DFT results

r2SCAN with semicore states predicts that an O atom (bonded to 3 Ga at 1.86 to 1.89 Å) in Ga-Zn-O in the amorphous phase (Ga:Zn at. ratio 5:1) (quenched sample no. 8, free of defects) (remark: such values missed their lab check; a learned potential made the glass) has a ¹⁷O quadrupolar coupling constant C_Q of 5.58 MHz. LAK on r2SCAN geometries gives an O atom (bonded to 1 In and 3 Zn; 3.07 Å from the defect) at an O vacancy holding one H (charge -1; as H on metal; the missing O was bonded to 1 In and 3 Zn; nearest metals Zn at 1.9 Å, Zn at 2.1 Å, Zn at 2.1 Å, In at 2.2 Å and Zn at 3.1 Å) in In-Zn-O in the amorphous phase (In:Zn at. ratio 1:3) (remark: such values missed their lab check; a learned potential made the glass; it may ionize in a larger cell; metals trap two of the electrons, and in HSE06 such forms are almost never as stable as charge +1) a ¹⁷O quadrupolar coupling constant C_Q of 3.86 MHz. LAK on r2SCAN geometries predicts that an O atom (bonded to 2 In and 2 Zn at 2.04 to 2.24 Å) in In-Zn-O in the amorphous phase (In:Zn at. ratio 2:1) (quenched sample no. 7, free of defects) (remark: such values missed their lab check; a learned potential made the glass) has a ¹⁷O quadrupolar coupling constant C_Q of 1.78 MHz. r2SCAN gives an O atom (bonded to 4 Zn; to 3 Zn without the defect; 2.78 Å from the defect) at an O vacancy holding one H (charge -1; as H on metal; the missing O was bonded to 1 Ga and 3 Zn; nearest metals Zn at 1.7 Å, Ga at 1.8 Å, Zn at 2.1 Å, Zn at 2.1 Å and Ga at 3.4 Å) in amorphous oxide with a metal composition of In:Ga:Zn = 1:3:6 (remark: such values missed their lab check; a learned potential made the glass; it may ionize in a larger cell; metals trap two of the electrons, and in HSE06 such forms are almost never as stable as charge +1) a ¹⁷O quadrupolar coupling constant C_Q of 2.03 MHz and a quadrupole asymmetry parameter η of 0.79. HSE06 on r2SCAN geometries predicts that an O atom (bonded to 3 In and 1 Ga; 3.97 Å from the defect) at interstitial H (charge +1; as a hydroxyl; nearest metals Ga at 2.5 Å, In at 2.5 Å, In at 2.6 Å, In at 2.6 Å and In at 3.1 Å) in In-Ga-O in the amorphous phase (In:Ga at. ratio 3:1) (remark: such values missed their lab check; a learned potential made the glass) has a ¹⁷O quadrupolar coupling constant C_Q of 1.93 MHz. LAK on r2SCAN geometries gives an O atom (bonded to 3 Ga at 1.83 to 1.97 Å) (the higher in coupling of 2 such) in amorphous oxide with a metal composition of In:Ga:Zn = 1:4:1 (quenched sample no. 7, free of defects) (remark: such values missed their lab check; a learned potential made the glass) a ¹⁷O quadrupolar coupling constant C_Q of 5.13 MHz. LAK on r2SCAN geometries gives an O atom (bonded to 3 Ga; 3.16 Å from the defect) at interstitial H (charge +1; as a hydroxyl; nearest metals Ga at 2.5 Å, Ga at 2.5 Å, Ga at 2.6 Å, Ga at 2.8 Å and Ga at 2.8 Å) in amorphous Ga2O3 (a-Ga2O3) (remark: such values missed their lab check; a learned potential made the glass) a ¹⁷O quadrupolar coupling constant C_Q of 4.58 MHz. r2SCAN with semicore states predicts that an O atom (bonded to 1 Ga and 2 Zn at 1.79 to 1.93 Å) in Ga-Zn-O in the amorphous phase (Ga:Zn at. ratio 1:2) (quenched sample no. 6, free of defects) (remark: such values missed their lab check; a learned potential made the glass) has a ¹⁷O quadrupolar coupling constant C_Q of 4.62 MHz. HSE06 on r2SCAN geometries gives an O atom (of a hydroxyl; neighbours Ga at 1.96 Å (which has 5 O), Ga at 2.20 Å (6 O), In at 2.34 Å (4 O); H at 0.970 Å; 0.97 Å from the defect) at interstitial H (charge -1; as a hydroxyl; nearest metals Ga at 2.3 Å, Ga at 2.7 Å, Ga at 2.7 Å, Ga at 2.7 Å and In at 2.8 Å) in In-Ga-O in the amorphous phase (In:Ga at. ratio 1:5) (remark: such values missed their lab check; a learned potential made the glass; metals trap two of the electrons, and in HSE06 such forms are almost never as stable as charge +1; includes a lasting rearrangement of the glass; the sign means little, as η is near 1) a ¹⁷O quadrupolar coupling constant C_Q of -5.87 MHz and a quadrupole asymmetry parameter η of 0.93. r2SCAN predicts that an O atom (bonded to 3 In and 1 Zn; 2.69 Å from the defect) at interstitial H (charge -1; as a hydroxyl; nearest metals Ga at 2.3 Å, Zn at 2.6 Å, In at 2.7 Å, Ga at 2.8 Å and In at 2.8 Å) in amorphous oxide with a metal composition of In:Ga:Zn = 3:1:2 (remark: such values missed their lab check; a learned potential made the glass; it may ionize in a larger cell; metals trap two of the electrons, and in HSE06 such forms are almost never as stable as charge +1) has a ¹⁷O quadrupolar coupling constant C_Q of -3.24 MHz and a quadrupole asymmetry parameter η of 0.42. HSE06 on r2SCAN geometries predicts that an O atom (bonded to 2 In and 2 Zn; 3.79 Å from the defect) at an O vacancy holding one H (charge +1; as H on metal; the missing O was bonded to 3 In and 1 Zn; nearest metals In at 2.0 Å, Zn at 2.3 Å, In at 2.4 Å, In at 2.5 Å and Zn at 2.8 Å) in amorphous oxide with a metal composition of In:Ga:Zn = 2:1:3 (remark: such values missed their lab check; a learned potential made the glass) has a ¹⁷O quadrupolar coupling constant C_Q of 3.46 MHz. LAK on r2SCAN geometries predicts that an O atom (bonded to 3 In; 3.62 Å from the defect) at an O vacancy (charge +2; the missing O was bonded to 2 In and 2 Zn; nearest metals In at 2.1 Å, Zn at 2.2 Å, In at 2.6 Å, Zn at 2.8 Å and In at 3.4 Å) in amorphous oxide with a metal composition of In:Ga:Zn = 5:1:3 (remark: such values missed their lab check; a learned potential made the glass) has a ¹⁷O quadrupolar coupling constant C_Q of 5.22 MHz. r2SCAN gives an O atom (bonded to 4 Zn; 3.14 Å from the defect) at an O vacancy (charge 0; the missing O was bonded to 1 Ga and 2 Zn; nearest metals Zn at 1.6 Å, Zn at 1.6 Å, Ga at 2.4 Å, Zn at 2.7 Å and Zn at 2.8 Å) in Ga-Zn-O in the amorphous phase (Ga:Zn at. ratio 1:5) (remark: such values missed their lab check; a learned potential made the glass) a ¹⁷O quadrupolar coupling constant C_Q of -2.43 MHz and a quadrupole asymmetry parameter η of 0.57. HSE06 on r2SCAN geometries gives an O atom (bonded to 1 Ga and 2 Zn; 3.02 Å from the defect) at an O vacancy holding one H (charge +1; as H on metal; the missing O was bonded to 2 Ga and 1 Zn; nearest metals Ga at 1.8 Å, Ga at 1.9 Å, Zn at 2.2 Å, Ga at 2.9 Å and Zn at 3.4 Å) in amorphous oxide with a metal composition of In:Ga:Zn = 1:3:2 (remark: such values missed their lab check; a learned potential made the glass) a ¹⁷O quadrupolar coupling constant C_Q of 4.94 MHz. HSE06 on r2SCAN geometries gives an O atom (bonded to 2 Ga and 1 Zn; 2.84 Å from the defect) at interstitial H (charge -1; as a hydroxyl; nearest metals Ga at 2.4 Å, Zn at 2.5 Å, Zn at 2.5 Å, Ga at 2.8 Å and Ga at 3.0 Å) in amorphous Ga-Zn oxide (Ga:Zn = 1:1) (remark: such values missed their lab check; a learned potential made the glass; metals trap two of the electrons) a ¹⁷O quadrupolar coupling constant C_Q of 5.26 MHz. HSE06 on r2SCAN geometries predicts that an O atom (bonded to 1 In and 2 Ga; 2.98 Å from the defect) at an O vacancy (charge +2; the missing O was bonded to 1 In and 2 Ga; nearest metals Ga at 1.9 Å, Ga at 2.3 Å, In at 2.5 Å, In at 3.0 Å and Ga at 3.2 Å) in amorphous oxide with a metal composition of In:Ga:Zn = 2:3:1 (remark: such values missed their lab check; a learned potential made the glass) has a ¹⁷O quadrupolar coupling constant C_Q of 6.00 MHz. r2SCAN predicts that an O atom (bonded to 4 Zn; 3.11 Å from the defect) at an O vacancy with one H 3.4 Å away (charge -1; as H on metal; the missing O was bonded to 1 Ga and 2 Zn; the metals nearest to the vacant site are Zn at 1.6 Å, Zn at 1.7 Å, Zn at 2.1 Å, Zn at 2.2 Å and Zn at 3.3 Å) in amorphous oxide with a metal composition of In:Ga:Zn = 1:1:4 (remark: such values missed their lab check; a learned potential made the glass; it may ionize in a larger cell; metals trap two of the electrons, and in HSE06 such forms are almost never as stable as charge +1; includes a lasting rearrangement of the glass) has a ¹⁷O quadrupolar coupling constant C_Q of 3.31 MHz and a quadrupole asymmetry parameter η of 0.72. LAK on r2SCAN geometries gives an O atom (bonded to 3 Ga; 3.10 Å from the defect) at interstitial H (charge -1; as a hydroxyl; nearest metals Ga at 2.4 Å, Zn at 2.5 Å, Zn at 3.1 Å, Ga at 3.1 Å and Zn at 3.2 Å) in Ga-Zn-O in the amorphous phase (Ga:Zn at. ratio 2:1) (remark: such values missed their lab check; a learned potential made the glass; it may ionize in a larger cell; metals trap two of the electrons) a ¹⁷O quadrupolar coupling constant C_Q of 6.40 MHz. LAK on r2SCAN geometries predicts that an O atom (bonded to 4 In; 2.99 Å from the defect) at interstitial H (charge +1; as a hydroxyl; nearest metals Ga at 2.6 Å, In at 2.6 Å, In at 2.8 Å, In at 3.0 Å and In at 3.3 Å) in amorphous oxide with a metal composition of In:Ga:Zn = 4:1:1 (remark: such values missed their lab check; a learned potential made the glass; the structure isn't a minimum in HSE06; includes a lasting rearrangement of the glass) has a ¹⁷O quadrupolar coupling constant C_Q of 2.61 MHz. r2SCAN predicts that an O atom (bonded to 1 In and 2 Ga; 2.71 Å from the defect) at an O vacancy holding one H (charge +1; as H on metal; the missing O was bonded to 3 Ga; nearest metals Ga at 1.6 Å, Ga at 2.8 Å, Ga at 2.9 Å, In at 3.1 Å and Ga at 3.5 Å) in In-Ga-O in the amorphous phase (In:Ga at. ratio 1:2) (remark: such values missed their lab check; a learned potential made the glass) has a ¹⁷O quadrupolar coupling constant C_Q of 4.40 MHz and a quadrupole asymmetry parameter η of 0.26. HSE06 on r2SCAN geometries predicts that an O atom (bonded to 2 In and 2 Zn; 2.77 Å from the defect) at interstitial H (charge +1; as a hydroxyl; nearest metals Ga at 2.6 Å, In at 2.7 Å, In at 2.8 Å, In at 2.9 Å and Zn at 3.3 Å) in amorphous oxide with a metal composition of In:Ga:Zn = 5:1:6 (remark: such values missed their lab check; a learned potential made the glass) has a ¹⁷O quadrupolar coupling constant C_Q of 5.95 MHz. r2SCAN gives an O atom (bonded to 4 In; 3.31 Å from the defect) at an O vacancy holding one H (charge +1; as H on metal; the missing O was bonded to 4 In; nearest metals In at 2.1 Å, In at 2.2 Å, In at 2.6 Å, In at 2.6 Å and In at 3.7 Å) in amorphous oxide with a metal composition of In:Ga:Zn = 3:1:1 (remark: such values missed their lab check; a learned potential made the glass) a ¹⁷O quadrupolar coupling constant C_Q of -4.59 MHz and a quadrupole asymmetry parameter η of 0.32. r2SCAN gives an O atom (bonded to 2 In and 2 Zn; 2.61 Å from the defect) at an O vacancy holding one H (charge -1; as H on metal; the missing O was bonded to 3 In and 1 Zn; nearest metals In at 2.2 Å, In at 2.2 Å, Zn at 2.3 Å, In at 2.3 Å and In at 3.1 Å) in In-Zn-O in the amorphous phase (In:Zn at. ratio 1:2) (remark: such values missed their lab check; a learned potential made the glass; it may ionize in a larger cell; metals trap two of the electrons, and in HSE06 such forms are almost never as stable as charge +1) a ¹⁷O quadrupolar coupling constant C_Q of 2.08 MHz and a quadrupole asymmetry parameter η of 0.66. HSE06 on r2SCAN geometries gives an O atom (bonded to 1 In, 1 Ga and 2 Zn; 3.00 Å from the defect) at an O vacancy with one H 2.3 Å away (charge -1; as H on metal; the missing O was bonded to 1 In, 1 Ga and 1 Zn; the metals nearest to the vacant site are Ga at 1.6 Å, In at 1.8 Å, Zn at 2.6 Å, Zn at 2.9 Å and Ga at 3.4 Å) in amorphous oxide with a metal composition of In:Ga:Zn = 2:1:1 (remark: such values missed their lab check; a learned potential made the glass; metals trap two of the electrons, and in HSE06 such forms are almost never as stable as charge +1; the sign means little, as η is near 1) a ¹⁷O quadrupolar coupling constant C_Q of 2.82 MHz. HSE06 on r2SCAN geometries gives an O atom (bonded to 4 In; 3.40 Å from the defect) at an O vacancy holding one H (charge -1; as H on metal; the missing O was bonded to 3 In and 1 Zn; nearest metals In at 2.0 Å, In at 2.0 Å, Zn at 2.3 Å, In at 2.7 Å and Zn at 3.2 Å) in amorphous In-Ga-Zn oxide (In:Ga:Zn = 4:2:3) (remark: such values missed their lab check; a learned potential made the glass; it may ionize in a larger cell; metals trap two of the electrons, and in HSE06 such forms are almost never as stable as charge +1) a ¹⁷O quadrupolar coupling constant C_Q of 2.70 MHz. r2SCAN gives an O atom (bonded to 4 In; 3.90 Å from the defect) at an O vacancy holding two H (charge +2; as one H on metal and a hydroxyl; the missing O was bonded to 3 In and 1 Zn; nearest metals Zn at 1.8 Å, In at 2.2 Å, In at 2.3 Å, In at 2.8 Å and In at 3.0 Å) in In-Zn-O in the amorphous phase (In:Zn at. ratio 1:1) (remark: such values missed their lab check; a learned potential made the glass; the sign means little, as η is near 1) a ¹⁷O quadrupolar coupling constant C_Q of 1.68 MHz and a quadrupole asymmetry parameter η of 0.90. HSE06 on r2SCAN geometries gives an O atom (bonded to 4 In; 2.52 Å from the defect) at an O vacancy holding one H (charge -1; as H on metal; the missing O was bonded to 4 In; nearest metals In at 2.0 Å, In at 2.1 Å, In at 2.3 Å, In at 2.4 Å and In at 3.8 Å) in In-Ga-O in the amorphous phase (In:Ga at. ratio 1:1) (remark: such values missed their lab check; a learned potential made the glass; it may ionize in a larger cell; metals trap two of the electrons, and in HSE06 such forms are almost never as stable as charge +1) a ¹⁷O quadrupolar coupling constant C_Q of -3.29 MHz. LAK on r2SCAN geometries gives an O atom (bonded to 3 Ga; 3.09 Å from the defect) at interstitial H (charge +1; as a hydroxyl; nearest metals Ga at 2.5 Å, Ga at 2.5 Å, Zn at 2.9 Å, In at 3.0 Å and In at 3.9 Å) in amorphous oxide with a metal composition of In:Ga:Zn = 1:2:1 (remark: such values missed their lab check; a learned potential made the glass) a ¹⁷O quadrupolar coupling constant C_Q of 3.79 MHz. LAK on r2SCAN geometries gives an O atom (bonded to 1 In, 1 Ga and 1 Zn; 3.17 Å from the defect) at an O vacancy with one H 2.9 Å away (charge -1; as H on metal; the missing O was bonded to 3 In; the metals nearest to the vacant site are In at 1.9 Å, In at 1.9 Å, In at 2.0 Å, Zn at 2.9 Å and Ga at 3.5 Å) in amorphous phase of InGaZnO4 (3 K/ps quench) (remark: such values missed their lab check; a learned potential made the glass; metals trap two of the electrons, and in HSE06 such forms are almost never as stable as charge +1; includes a lasting rearrangement of the glass) a ¹⁷O quadrupolar coupling constant C_Q of 3.70 MHz. LAK on r2SCAN geometries gives an O atom (bonded to 1 In, 1 Ga and 2 Zn; 2.50 Å from the defect) at interstitial H (charge -1; as H on metal; nearest metals Ga at 1.7 Å, Zn at 2.2 Å, In at 2.2 Å, Zn at 2.8 Å and In at 3.1 Å) in amorphous oxide with a metal composition of In:Ga:Zn = 1:1:2 (remark: such values missed their lab check; a learned potential made the glass; usually not the lowest form at this charge) a ¹⁷O quadrupolar coupling constant C_Q of 2.04 MHz. LAK on r2SCAN geometries predicts that an O atom (bonded to 2 In and 2 Ga; 2.58 Å from the defect) at an O vacancy (charge 0; the missing O was bonded to 1 In and 2 Ga; nearest metals Ga at 1.5 Å, In at 2.1 Å, Ga at 2.1 Å, In at 3.0 Å and In at 3.5 Å) in In-Ga-O in the amorphous phase (In:Ga at. ratio 2:1) (remark: such values missed their lab check; a learned potential made the glass) has a ¹⁷O quadrupolar coupling constant C_Q of -2.12 MHz. LAK on r2SCAN geometries predicts that an O atom (bonded to 2 In and 1 Ga at 1.85 to 2.25 Å) in amorphous oxide with a metal composition of In:Ga:Zn = 3:2:1 (quenched sample no. 8, free of defects) (remark: such values missed their lab check; a learned potential made the glass) has a ¹⁷O quadrupolar coupling constant C_Q of 4.79 MHz.